DFT results

- La2Ti2SiO9 (space group C2/m), Ce substituting for La (19-fold site), 1 in 4: HSE06 hybrid DFT (remark: doubtful: it includes the strain energy of another functional's geometry) ΔE_sub -0.4 eV
- ScSeS (1 0 0) surface (space group #2), d_slab = 7.4 Å: AM05 ionization energy 4.3 eV
- RhAu8 (space group I4/mmm): DFT (PBEsol) mean density of states in a window of roughly ±0.4 eV centred on EF 0.559 states/eV per atom
- TiSn3S4Te4 (space group #8), neutral S_Sn defect (next to 3 S and 3 Te), pure-element reservoirs, 24-atom supercell: HSE06 hybrid DFT (remark: doubtful: it includes the strain energy of another functional's geometry) formation enthalpy 1.3 eV
- Ca2Pt4AuSn3 (space group #21), Cd_Sn defect (5-fold site), 1 of 9 replaced: HISS mean density of states in a window of roughly ±0.4 eV centred on EF 0.312 states/eV per atom
- TiNb2Ga2 (1 0 0) surface (space group #127), d_slab = 13.6 Å: r2SCAN meta-GGA workfunction 3.9 eV
- In6NP3As2 (space group #8), neutral N_P defect (site 2 of 3), pure-element reservoirs, 36-atom supercell: HSE06 hybrid DFT (remark: doubtful: it includes the strain energy of another functional's geometry) formation enthalpy 1.8 eV
- CdSnS2 (space group #123), neutral Cd_i defect, pure-element reservoirs, 32-atom supercell: rVV10 formation enthalpy 1.8 eV